First-principles data

Formula  Space group  Case  Functional  Remark  Result
amorphous HfO2 with 6.7 OH per nm²  -  C atom (bonded to H, N and C; one of 2 alike) of intact adsorbed pyridine, coverage 0.84 per nm²  r2SCAN+rVV10  one small patch, and a learned potential made the glass  r(C-H) 1.08 Å; r(C-N) 1.34 Å; length of the C–C bond 1.39 Å; height z (z = 0 at the top heavy atom of the adsorbate-free surface) -1.2 Å
zinc-blende GeSi  F-43m  Ir_Ge  DD-RSH-CAM  -  max. stable charge state q 1 e; lower end of the stable charge-state range -1 e
D513 Ni2Al3(11-20) with one adsorbed H atom per cell  -  135 Å² surface cell  PBEsol + Boltzmann transport  the same calculation in r2SCAN missed its lab check on pure metals  diffuse scattering fraction 1 - p (0 for specular scattering) 0.186; (ρ_film − ρ0)·t/2 for a thick film with two identical surfaces, averaged over current directions 5.17 μΩ cm nm; excess resistivity × film thickness per surface, thick-film limit, for current flow along [0001] 5.84 μΩ cm nm; excess resistivity × film thickness per surface, thick-film limit, for current flow along [1-100] 4.49 μΩ cm nm; cross section for diffuse scattering per defect 10.2 Å²; defect-induced increase in the resistivity-thickness product, scaled to a defect density of 1 nm⁻² 2.85 μΩ cm nm
tetragonal zirconium trialuminide (Al3Zr)  I4/mmm  oxygen atoms inserted at random interstitial positions, D023 phase, concentration of 12.0 per 100 lattice sites  r2SCAN on PBEsol geometries  -  DOS at EF 0.30 states/(eV atom)
gas-phase dissociative electron attachment e⁻ + MoCl3(PMe3)2 → MoCl2(PMe3)2⁻ + Cl  -  -  ωB97M-V//ωB97X-D3(BJ)  not checked against measurements; a ground state's spin is unsure  minimum energy thermochemically required for the reaction at 0 K 3.01 eV
Si dangling bond with three C neighbors and an added H atom near the polar 4H-SiC/SiO2 interface in model 3  -  4H-SiC(0001) Si-face/SiO2, interface no. 1, 0.7 Å on the semiconductor side  r²SCAN  one site in one model; this method missed its lab check  Si-H bond distance, charge state 0 1.484 Å; harmonic Si-H bond-stretching frequency, q = 0 2207 cm-1; anharmonic Si-H stretch wavenumber, charge state 0 2139 cm-1; harmonic Si–D stretching frequency, charge state 0 1588 cm-1; anharmonic Si-D stretch wavenumber at charge state 0 1553 cm-1
Ga + Zr system (two neutral atoms in free space)  -  zero of energy at infinitely separated atoms, lowest electronic state obtained  scalar-relativistic CCSD(T)  not checked against measurements; less sure, as one determinant describes the pair poorly  pair interaction energy at an interatomic distance of 1.5 Å 17.49 eV; pair interaction energy at an interatomic distance of 1.6 Å 11.29 eV; pair interaction energy at an interatomic distance of 1.8 Å 4.238 eV
amorphous Al2O3 with 7.2 OH per nm²  -  reaction O-H* + Ru(EtCp)(dmpd) → O-Ru(dmpd)* + EtCpH (Ru(EtCp)(dmpd) = (2,4-dimethylpentadienyl)(ethylcyclopentadienyl)ruthenium), 1.11 nm² cell, gas at 10 Pa  transition-state theory on rev-vdW-DF2//r2SCAN+rVV10  this method missed its lab check on sticking probabilities; crowded by its periodic images; one patch of a glass that a learned potential made; the slab has a lower form; with estimated vibrations  log10(net TOF / s⁻¹) at 150 °C, without competing reactions -17.2; log10(net TOF / s⁻¹) at 250 °C, without competing reactions -13.9; log10(net TOF / s⁻¹) at 350 °C, without competing reactions -11.6; log10(net TOF / s⁻¹) at 450 °C, without competing reactions -10.0
amorphous InGaZnO4 (cooled at 270 K/ps)  -  O atom (neighbours Ga at 1.87 Å (which has 3 O), Zn at 2.04 Å (4 O), In at 2.18 Å (5 O), In at 2.29 Å (6 O); 3.25 Å from the defect) at an O vacancy (charge 0; the missing O was bonded to 1 In and 2 Ga; nearest metals Ga at 1.7 Å, In at 2.0 Å, Ga at 2.1 Å, Ga at 3.0 Å and Zn at 3.3 Å)  LAK on r2SCAN geometries  such values missed their lab check; a learned potential made the glass; the sign means little, as η is near 1  ¹⁷O quadrupole coupling constant (C_Q) -2.54 MHz; quadrupolar asymmetry parameter ηQ 0.88
baddeleyite (zirconia)  -  H_i, charge -1, C1 symmetry, local vibrational mode: the 3rd highest of 3  HSE06 at r2SCAN's lattice  -  mode frequency (harmonic) 970 cm-1
NiF2(110)  -  reaction Ni* + F* + HCl(g) → NiCl* + HF(g) at a top Ni atom (originally bonded to 5 F), 1.20 nm² cell  HSE06-D3(BJ)//r2SCAN+rVV10  not checked against measurements; a state may be metastable  reaction energy of the ligand's uptake 0.01 eV
clean GaAs(110) surface  -  Mo atom (bonded to 2 O and 2 Cl, and to As of the surface) of intact adsorbed MoO2Cl2, areal coverage of 0.74 per square nanometer  r2SCAN on r2SCAN+rVV10 geometries  -  atoms-in-molecules (AIM) charge on Mo in the ground state 2.31 e
Si(111), with one H on each top Si atom, after replacing 5.2 H per nm² by Br  -  1.15 nm² cell  r2SCAN+rVV10  this method missed its lab check on level shifts  E_HOMO of the slab (vs. vacuum level) -5.56 eV; LUMO level of the slab relative to vacuum -4.33 eV
CCC adsorbed on Ru(10-15)  -  -  RPBE//rev-vdW-DF2  the same calculation in rev-vdW-DF2 missed its lab check  reaction energy of formation from gaseous CH4 and gaseous H2 4.90 eV
wurtzite BeO  P63mc  vacancy of Be next to a vacancy of O, in its lowest form at each charge  DD-r2SCAN  not checked against measurements  lowest eigenvalue of the elastic dipole tensor in charge state -1, with the Fermi level at the VBM (positive for lattice expansion) -0.4 eV; elastic dipole tensor, middle principal component, q = -1, EF at VBM, positive if the defect expands the lattice 6.2 eV; most positive principal value of the elastic dipole tensor for charge state -1, Fermi level pinned at the VBM (positive for an expansive defect) 6.4 eV
the gas-phase ion-pair formation e⁻ + SiMe2(iBu) → SiMe(iBu)⁺ + CH3⁻ + e⁻  -  -  CCSD(T)//ωB97X-D3(BJ)  not checked against measurements  minimum energy thermochemically required for the reaction at 0 K 10.11 eV